DFT results

formula  system  functional  zinc–fluorine bond length [angstrom]  Zn–O(hydroxide) bond distance [angstrom]  shortest bond distance between zinc and an aqua ligand [angstrom]  greatest zinc–oxygen bond length to an aqua ligand [angstrom]
water-solvated [ZnF(OH)(H2O)3] complex  trig. bipyramidal, 2S + 1 = 1  B3LYP-D4/C-PCM with no outer waters  1.912  1.918  2.130  2.241